RhTl₂LiCl₆ [P3̄m1, #164] | r2SCAN+rVV10 | bulk modulus: 21 GPa
Mg6PdIn2 [P-62m] | r2SCAN | bulk modulus: 50 GPa
KN3O4 [P21/c] | r2SCAN | bulk modulus: 19 GPa
KC3O5N4H [P-1] | r2SCAN | bulk modulus: 18 GPa